Crystal, Symmetry, Case, Theory, Remark, Result
cristobalite-like GeSe2, I-42d, Au on Ge's site, r2SCAN+rVV10, -, Bader charge of the Au atom (defect charge +2) 0.13 e; Bader charge of the Au atom (defect charge +1) 0.09 e; Bader charge of the Au atom (defect charge 0) 0.12 e; Bader charge of the Au atom (defect charge -1) 0.10 e; Bader charge of the Au atom (defect charge -2) 0.06 e; Bader charge of the Au atom (defect charge -3) -0.01 e
TaSi2, P6222, "free-standing 1.2 nm thick (10-10) film, 17 atomic layers, both faces Si-terminated and cut 0.66 Å above the next Si layer, 300 K, current along [0001]", PBEsol on rescaled r2SCAN geometries, not checked against measurements, ballistic conductance per width (Fermi level shifted by -0.2 eV) 2.70 G₀/nm; ballistic conductance per width (Fermi level shifted by -0.1 eV) 4.37 G₀/nm; ballistic conductance per width (Fermi level shifted by +0.1 eV) 5.88 G₀/nm; ballistic conductance per width (Fermi level shifted by +0.2 eV) 5.12 G₀/nm
O3 on clean anatase TiO2(001), -, "coverage 0.78 × 10¹⁴ cm⁻², molecular state", r2SCAN+rVV10, "the real surface's reconstruction is left out; the surface is metastable, as it has a lower form; at best metastable, as a reacted form is lower in r2SCAN+rVV10; a bond of the surface opens", adsorption energy (negative if bound) -1.43 eV
substrate-free (0001) slab of 6 cation planes cut from hexagonal La2O3 (space group P-3m1), -, "clean 2×2 slab cell, 1 Al replacing La per 53 Å² cell, dopants in the surface cation layer, indices w.r.t. the 3.9 × 3.9 × 6.1 Å cell", one-shot HSE06 on r2SCAN+rVV10 orbitals and geometries, not checked against measurements; includes a lasting rearrangement of the host; the k-mesh can miss a band edge, ionisation energy (face near the dopants) 5.07 eV; ionisation energy (far face) 6.44 eV; electron affinity (face near the dopants) 1.67 eV; electron affinity (far face) 3.04 eV; calculated band gap (counting any surface states) 3.40 eV
B4 zinc(II) oxide, -, "substitutional aluminum on the zinc site adjacent to substitutional sodium on the zinc site, charge state 0, C1 symmetry", r²SCAN, -, mean distance from Al to 4 O neighbours (for the defect's Al) 1.784 Å; net spin moment 0 μB
shorted capacitor of wurtzite Al0.67Sc0.33N (0001) on Pt(111) and under W-ended WN(0001), -, "8 cation planes thick, ordered alloy with zigzag chains of the rarer cation, fcc Pt and NiAs-type WN strained to fit the film, abrupt single-domain model, polarized toward the top interface", LDA on r2SCAN+rVV10 geometries, not checked against measurements, out-of-plane electric field in the film (negative if it opposes the polarization) -1.8 MV/cm
"bare, distorted (100) surface of cubic TaN", -, "surface Ta atom (bonded to 5 N, and to Cl of the adsorbate; 0.7 Å below the adsorbate-free surface's top heavy atom; one of 2 alike) beside intact adsorbed WCl5, coverage 0.65 × 10¹⁴ cm⁻²", PBEsol ΔSCF on r2SCAN+rVV10 geometries, "its lab check passed, but had no case like this; the thin slab distorts; the surface is metastable, as it has a lower form; the slab is probably too thin, so it may be 0.4 eV off", core-level Ta 4f7/2 binding-energy shift (relative to the substrate's own line) -0.04 eV
amorphous In-Ga-Zn oxide (In:Ga:Zn = 3:2:1), -, "O atom (bonded to 3 In and 1 Zn; 2.55 Å from the defect) at an O vacancy with one H 2.8 Å away (charge -1; as H on metal; the missing O was bonded to 4 In; the metals nearest to the vacant site are In at 1.7 Å, In at 2.0 Å, In at 2.2 Å, In at 2.4 Å and Ga at 3.4 Å)", r²SCAN, "such values missed their lab check; a learned potential made the glass; it may ionize in a larger cell; metals trap two of the electrons, and in HSE06 such forms are almost never as stable as charge +1", quadrupole coupling C_Q of ¹⁷O 3.52 MHz; field-gradient asymmetry η 0.68
β-ZrF4(100) decorated with a single ZrF4 unit, -, "ligand transfer F* + Zn(C2H5)2 → C2H5* + ZnF(C2H5), which hands C2H5 to the added Zr atom (originally bonded to 6 F), 1.54 nm² surface cell", RPBE//r2SCAN+rVV10, r2SCAN+rVV10 missed its lab check on barriers; a lower path may exist; the product has a lower form, "overall barrier (largest rise from any state to a later one, desorption included) 1.48 eV"
amorphous indium gallium zinc oxide with an atomic ratio of In:Ga:Zn = 1:2:1, -, "O atom (neighbours Ga at 1.82 Å (which has 4 O), Ga at 1.89 Å (4 O), Ga at 2.23 Å (5 O); 3.09 Å from the defect) at an O vacancy holding one H (charge -1; as H on metal; the missing O was bonded to 1 In and 2 Zn; nearest metals Zn at 1.7 Å, Zn at 1.9 Å, In at 2.3 Å, Ga at 3.3 Å and Ga at 3.7 Å)", r2SCAN ΔSCF, "not checked against measurements; a learned potential made the glass; metals trap two of the electrons, and in HSE06 such forms are almost never as stable as charge +1; without the cell's charged background, about 0.2 eV higher per unit of positive charge", core-level O 1s binding-energy shift (relative to its element's mean in the defect-free film) 0.49 eV
a bilayer of α-In2Se3-type In2S3 (fourfold side down) on α-In2Se3-type In2S3 (fourfold side up) in AcBbA AbBcA stacking, -, "under a vertical pressure of 8 GPa, sites lettered from the bottom, anions in capitals", rev-vdW-DF2, "not checked against measurements; a layer's own planes slip at some shifts, so it may keep its form only by symmetry", energy (enthalpy) relative to AcBbA BcCaB stacking 576.74 meV per unit cell; interlayer spacing between the facing atomic planes 3.072 Å
"Al2O3(0001) (α phase, bare surface)", -, "band of the antisymmetric N-C stretch of CH3 bonded to N (one mode per cell) at the reacting site after the step SiMe3(NMe2) → SiMe3* + NMe2*, cell area 1.4 nm²", r2SCAN+rVV10, "other bonds also changed, which the equation doesn't show; the product may have lower forms", mean length of the stretching bonds 1.445 Å; Cartesian force constant between the bond's two atoms (along the bond) 20.7 eV/Å²
galena (lead sulphide), -, substitutional ruthenium on the lead site, HSE06, "spin-orbit coupling matters here, and is left out; less sure for a partly filled d or f shell; this method missed its lab check", transition level above valence band (+1/0) 0.49 eV; transition level below conduction band (+1/0) 0.32 eV
wurtzite gallium(III) nitride, -, "substitutional phosphorus on the nitrogen site adjacent to a vacancy on the gallium sublattice, total magnetization (μB): 1 for q = -2, 0 for q = -3", DD-r2SCAN, the same atoms are lower as another defect, mass-weighted displacement ΔQ between the charge states (-2/-3) 1.75 amu^½ Å; largest displacement of an atom between the charge states (-2/-3) 0.17 Å
MoO2I2* dissociation to MoO2I* + I* on Zn/Mo(110) with 14.3 Zn atoms/nm², -, surface cell area 1.12 nm², harmonic transition-state theory on r2SCAN+rVV10//rev-vdW-DF2, "the same calculation in rev-vdW-DF2 missed its lab check on clean surfaces' barriers; may be too fast, as any rise to the separated fragments isn't counted", log10 of the reaction probability per collision from the gas (300 °C) 0.0
Mg at an Zr site in a-Ni50Zr50, -, "sample mean, one value per site", r²SCAN, not checked against measurements; a learned potential made the glass; only 2 sites gave a value, substitution energy (against bulk Mg and bulk Zr) 0.36 eV
α-germanium monotelluride, "R3m, no. 160", substitutional nitrogen on the tellurium site, DD-RSH-CAM, "spin-orbit coupling matters here, and is left out; a charge may not be stable; this method missed its lab check", transition level above valence band (-1/-3) 0.31 eV; transition level below conduction band (-1/-3) 0.23 eV
amorphous indium gallium zinc oxide with an atomic ratio of In:Ga:Zn = 2:3:1, -, "Zn atom (bonded to 4 O; 3.74 Å from the defect) at interstitial H (charge +1; as a hydroxyl; nearest metals Ga at 2.6 Å, Ga at 2.6 Å, In at 2.7 Å, Zn at 2.8 Å and Ga at 2.8 Å)", HSE06 on r2SCAN geometries, such values missed their lab check; a learned potential made the glass; includes a lasting rearrangement of the glass, quadrupole coupling C_Q of ⁶⁷Zn 27.8 MHz
pristine TiN (100) facet, -, "C atom (bonded to H, 2 C and Mg; one of 6 alike) of intact adsorbed MgCp2, coverage 0.86 × 10¹⁴ cm⁻²", r2SCAN+rVV10, "partly dissociated, with a bond stretched by over 18%", bond length C-H 1.08 Å; shortest bond length C-C 1.41 Å; longest bond length C-C 1.42 Å; bond length C-Mg 2.39 Å; height above the adsorbate-free surface's top heavy atom 4.0 Å
H at an interstitial site in amorphous In-Zn oxide (In:Zn = 5:1 at. ratio), -, -, HSE06, "a learned potential made the glass; the activation energy is too high, to judge by measurements; some of HISS's saddles weren't converged", standard deviation over samples of the long-range migration barrier from the deepest site (charge +1) 0.10 eV
beta-Ga2O3, C2/m, "Fe on Ga's site next to Li on Ga's site, charge 0, spin 5/2, on the Ga site with 4 O at a mean 1.84 Å and the Ga site with 6 O at a mean 2.00 Å, about C1 symmetry, nucleus: Ga with 6 O at 1.93 to 2.07 Å, 4.68 Å from the atom with the most spin", HSE06, the isotropic part lacks core polarization, principal ⁶⁹Ga hyperfine value (smallest in size) -12.9 MHz; principal ⁶⁹Ga hyperfine value (middle in size) -13.2 MHz; principal ⁶⁹Ga hyperfine value (largest in size) -13.7 MHz
zinc-blende aluminium arsenide, "F-43m, no. 216", "aluminum-on-arsenic antisite defect, total magnetization (μB): 1 for q = -1, 0 for q = -2", r²SCAN, -, mass-weighted displacement ΔQ between the charge states (-1/-2) 2.36 amu^½ Å; largest displacement of an atom between the charge states (-1/-2) 0.12 Å
amorphous indium gallium zinc oxide with an atomic ratio of In:Ga:Zn = 4:1:1, -, "Ga atom (bonded to 5 O; 3.02 Å from the defect) at an O vacancy with one H 4.1 Å away (charge -1; as H on metal; the missing O was bonded to 3 In and 1 Ga; the metals nearest to the vacant site are In at 1.6 Å, In at 1.7 Å, In at 2.5 Å, In at 3.3 Å and In at 3.4 Å)", HSE06 on r2SCAN geometries, "such values missed their lab check; a learned potential made the glass; it may ionize in a larger cell; metals trap two of the electrons, and in HSE06 such forms are almost never as stable as charge +1; the sign means little, as η is near 1", quadrupole coupling C_Q of ⁷¹Ga 6.0 MHz
titanium diboride, "P6/mmm, no. 191", "calcium impurity atoms dissolved, rich limits from the elemental reference phases or the onset of spontaneous vacancy formation, neglecting secondary compound phases", RPBE on r2SCAN geometries, the same calculation in r2SCAN missed its lab check; may not be converged with the cell's size; this route is in doubt, "equilibrium activation energy of diffusion by Ti vacancies, from its most stable site (Ti-rich) 10.73 eV; equilibrium activation energy of diffusion by Ti vacancies, from its most stable site (B-rich) 7.62 eV"
zinc-blende SiGe, F-43m, "Ni on Si's site, an ordered alloy, charge +1, spin 1/2, about C3v symmetry, nucleus: Si with 4 Ge at 2.39 to 2.41 Å, 3.94 Å from the atom with the most spin, mean of 3 alike", r2SCAN on HSE06 geometries, sensitive to the k-mesh, net spin on the atom (in its Voronoi cell) 0.033 electrons
alpha-quartz silicon dioxide, "P3_221, no. 154", "substitutional sulfur on the oxygen site adjacent to substitutional zirconium on the silicon site, charge +3, spin 1/2, about C1 symmetry, nucleus: Zr with 6 O at 1.88 to 2.63 Å, part of the defect, 3.82 Å from the atom with the most spin", HSE06, -, quadrupole coupling eQVzz/h of ⁹¹Zr -56.6 MHz; field-gradient asymmetry η 0.85; net spin on the atom (in its Voronoi cell) 0.002 electrons; net d spin on the atom (in its PAW sphere) 0.002 electrons
Si2N2O, Cmc21, "B on Si's site next to F on O's site, charge -1, spin 1/2, about C1 symmetry, nucleus: N with 3 Si at 1.69 to 1.91 Å, 1.91 Å from the atom with the most spin", HSE06, this charge is never the stable one, principal ¹⁴N hyperfine value (smallest in size) 73.9 MHz; principal ¹⁴N hyperfine value (middle in size) 74.4 MHz; principal ¹⁴N hyperfine value (largest in size) 87.5 MHz; core-polarization part of the isotropic ¹⁴N hyperfine coupling -2.96 MHz
monoclinic HfO2, P21/c, "Ba on Hf's site next to Nb on Hf's site, charge -2, spin 1/2, about C1 symmetry, nucleus: Ba with 7 O at 2.37 to 2.59 Å, part of the defect, 3.34 Å from the atom with the most spin", DD-PBE0 on HSE06 geometries, -, net spin on the atom (in its Voronoi cell) 0.000 electrons
Rh (fcc) sigma-3 (111)[1-10] symmetric tilt grain boundary containing Zr, -, area per solute atom of 0.75 nm², RPBE, only its sign in r2SCAN was checked against measurements, Rice-Wang change in the work of separation per solute atom (negative if embrittling) (solute at its most stable site on either fracture surface) -0.30 eV
H_i in the interfacial region of HfO2 on Ge(001), -, "0.1 Å into the Ge from interface 2, the lower (001) face of Ge against HfO2, bonded to 1 O at charge +1, bonded to 1 O at charge -1", r²SCAN, one site in one model; shallow levels aren't counted; includes a wider rearrangement of the stack; its depth differs with its charge, stable charge across the gap of Ge 1 e
Fe on Ga's site near the interface of amorphous Al2O3 on amorphous InGaZnO4, -, "0.4 Å into the amorphous InGaZnO4 from interface 2, at a site bonded to 5 O", HISS, one site in one model, transition level above valence band of amorphous InGaZnO4 (+1/0) 1.25 eV
elementary step SiH4* → SiH3* + H* on the Co/Si-terminated CoSi(100) surface precovered by 0.6 iPr-dad nm⁻², -, "1.56 nm² cell, iPr-dad: 1,4-diisopropyl-1,4-diazabutadiene", r2SCAN+rVV10//rev-vdW-DF2, the same calculation in rev-vdW-DF2 missed its lab check on clean surfaces' barriers; the energy of spin polarization is rev-vdW-DF2's; an adsorbed state may be short-lived; the saddle has no imaginary mode on a rigid slab; the saddle is mainly another motion than the bond's breaking; the slab's lower magnetic state isn't used, activation barrier from the adsorbed reactant 0.12 eV